Crystal	Space group	Case	Method	Remark	Result
Na2S3Sb2Se	Pm	-	r2SCAN meta-GGA	-	calculated band gap Eg 1.19 eV
C9H11NS3	P1	-	DFT-LDA	doubtful: it includes the strain energy of another functional's geometry	enthalpy of formation -0.08 eV/atom
Cu2PbS2Se	Cc	-	r2SCAN meta-GGA	-	enthalpy of formation -0.32 eV/atom
MgGeAl2In2O8	Cm	-	DFT (PBEsol)	-	electron effective mass m* 1.52 m_e
Al4InP2Sb3	Imm2	+1.5% uniaxial strain parallel to [001]	revPBE0	-	calculated band gap Eg 2.12 eV
Ga2Ir2MgNiZr3	Amm2	-	DFT-LDA	-	volume per atom 16.4 Å³ per atom
Bi2MgSn	I-42d	-	PET-OMAD-S (machine-learned potential)	without LO-TO splitting	maximum zone-center phonon frequency (no LO-TO splitting) 232 cm-1
Al2LuO6Y	P4/mmm	-	r2SCAN0	-	calculated minimum direct band gap 5.915 eV
iron trihydride	Pm-3m	-	WC	-	volume per atom 4.4 Å³ per atom
AgCo3Pt2Sb6	R-3	-	PET-OMat-S (machine-learned potential)	-	enthalpy of formation -0.20 eV/atom
In2Pt5Sc	I4/mmm	-	PET-OMAD-S (machine-learned potential)	-	enthalpy of formation -0.69 eV/atom
Cu3Ga5Ru	I-4m2	pressure: 10 GPa	DFT (PBEsol)	-	reflectance R at λ = 589 nm 63.05 %; optical constant n at 589 nm 3.387; extinction coefficient k at 589 nm 4.174; optical constant n at 193 nm 1.043; extinction coefficient k at 193 nm 2.250
ordered TiIn0.5Al0.5	P4/mmm	-	AM05	-	lowest zone-center optical phonon frequency (negative if imaginary) 117.5 cm-1
AlIn4P3Sb2	Imm2	pressure: 2 GPa	HSE06 hybrid DFT	-	lattice parameter along the a axis 4.238 Å; lattice constant b 4.266 Å; lattice parameter c 30.01 Å; crystal density 5.035 g/cm³; average nearest-neighbor distance ⟨dNN⟩ 2.573 Å; smallest first-neighbour distance of phosphorus 2.434 Å
Al4As3Ga2N3	P3m1	-	PET-OMAD-S (machine-learned potential)	without LO-TO splitting	maximum zone-center phonon frequency (no LO-TO splitting) 697 cm-1
AlCoNa2O4	P2/m	-	DFT (PBEsol)	-	enthalpy of formation -2.01 eV/atom
C22H18N4O6S2	P21/c	uniaxially strained by +1.5% along [100], zero transverse strain	r2SCAN+D3(BJ)	-	hole effective mass mh* harmonically averaged over directions 4.017 m_e; total energy per atom referenced to zero strain 0.254 meV/atom; uniaxial stress (tension positive) 0.537 GPa
Al4RhRu3	Cmmm	-	DFT (PBEsol)	-	enthalpy of formation -0.77 eV/atom
NaPrRuH6	P42/mmc	-	HSE06 hybrid DFT	doubtful: it includes the strain energy of another functional's geometry	energy difference ΔE with respect to the F-43m ordered configuration 33.93 meV/atom
beta-gallium(III) selenide	Cc	+3.6% shear, axes [100] and [010]	PET-OMat-S (machine-learned potential)	-	total energy per atom referenced to zero strain 2.213 meV/atom; shear stress σs 0.774 GPa
silicon diselenide	Ibam	-0.75% uniaxial strain parallel to [100]	r2SCAN+rVV10	-	hole effective mass mh* harmonically averaged over directions 1.471 m_e
Be4FeSn	F-43m	-	AM05	without LO-TO splitting	maximum zone-center phonon frequency (no LO-TO splitting) 759 cm-1
fluorine	Pbca	-	r2SCAN+D3(BJ)	doubtful: it relaxed to a cell whose proportions differ from the given one's by over 8%	volume per atom 14.4 Å³ per atom
Mn2CoSi3	Cmmm	+4.5% uniaxial strain along [100]	CHGNet 0.3.0 (machine-learned potential)	-	total energy per atom referenced to zero strain 5.169 meV/atom; uniaxial stress (tension positive) 2.770 GPa